Calculated properties

ScRuIn5 [P4/mmm] / PET-OMat-S (machine-learned potential) / elastic constant C44: 31.88 GPa / Poisson's ratio (Hill average): 0.320 / longitudinal speed of sound in a polycrystal: 3.874 km/s / transverse speed of sound in a polycrystal: 1.995 km/s / elastic Debye temperature: 235.9 K
Li₄Au₃Sb [I4/mmm] / PET-MAD-S 1.6 (machine-learned potential) / elastic constant C44: 29.88 GPa / Poisson's ratio (Hill average): 0.296 / longitudinal speed of sound in a polycrystal: 3.048 km/s / transverse speed of sound in a polycrystal: 1.640 km/s / elastic Debye temperature: 215.1 K
SnGe5Se5Te [P3m1] / PET-MAD-S 1.6 (machine-learned potential) / elastic constant C44: 31.33 GPa / Poisson's ratio (Hill average): 0.221 / longitudinal speed of sound in a polycrystal: 3.214 km/s / transverse speed of sound in a polycrystal: 1.924 km/s / elastic Debye temperature: 216.1 K
ordered Sc₀.₈Ga₀.₂N [I4̄m2], with the lattice vectors of In₄GaN₅ / PET-OMAD-S+D3(BJ) (machine-learned potential) / elastic constant C44: 66.68 GPa / Poisson's ratio (Hill average): 0.297 / longitudinal speed of sound in a polycrystal: 7.027 km/s / transverse speed of sound in a polycrystal: 3.776 km/s / elastic Debye temperature: 516.5 K
MgZrAg [P4/nmm] / EAM (force field) (remark: doubtful: it relaxed to a cell whose proportions differ from the given one's by over 8%) / elastic constant C44: 49.87 GPa / Poisson's ratio (Hill average): 0.376 / longitudinal speed of sound in a polycrystal: 3.980 km/s / transverse speed of sound in a polycrystal: 1.773 km/s / elastic Debye temperature: 215.8 K
Hf₆N₆TeS₂ [P3̄1m] / PET-MAD-S 1.6 (machine-learned potential) / elastic constant C44: 87.87 GPa / Poisson's ratio (Hill average): 0.287 / longitudinal speed of sound in a polycrystal: 5.180 km/s / transverse speed of sound in a polycrystal: 2.832 km/s / elastic Debye temperature: 381.2 K
CaLaMn₄Ge₄ [P4/mmm] / r²SCAN (remark: doubtful) / elastic constant C44: 54.94 GPa / Poisson's ratio (Hill average): 0.211 / longitudinal speed of sound in a polycrystal: 4.961 km/s / transverse speed of sound in a polycrystal: 3.003 km/s / elastic Debye temperature: 365.5 K
CaNi2GeSi [P4/nmm] / HISS / elastic constant C44: 61.19 GPa / Poisson's ratio (Hill average): 0.296 / longitudinal speed of sound in a polycrystal: 5.836 km/s / transverse speed of sound in a polycrystal: 3.143 km/s / elastic Debye temperature: 420.3 K
Hf₂Zr₂C₃O [R3̄m], pressure: 15 GPa / PET-OMAD-S (machine-learned potential) / elastic constant C44: 196.0 GPa / Poisson's ratio (Hill average): 0.257 / longitudinal speed of sound in a polycrystal: 6.686 km/s / transverse speed of sound in a polycrystal: 3.825 km/s / elastic Debye temperature: 559.8 K
Ru₂CoNiAl₄ [P4/mmm] / MACE-MPA-0 (machine-learned potential) / elastic constant C44: 108.4 GPa / Poisson's ratio (Hill average): 0.250 / longitudinal speed of sound in a polycrystal: 6.830 km/s / transverse speed of sound in a polycrystal: 3.944 km/s / elastic Debye temperature: 557.2 K
Ti₂Sn [P6₃/mmc] / r²SCAN / elastic constant C44: 56.97 GPa / Poisson's ratio (Hill average): 0.269 / longitudinal speed of sound in a polycrystal: 5.699 km/s / transverse speed of sound in a polycrystal: 3.203 km/s / elastic Debye temperature: 403.8 K
Mn2Co5 [R-3m] / SevenNet-0 (machine-learned potential) / elastic constant C44: 73.09 GPa / Poisson's ratio (Hill average): 0.367 / longitudinal speed of sound in a polycrystal: 7.017 km/s / transverse speed of sound in a polycrystal: 3.219 km/s / elastic Debye temperature: 488.6 K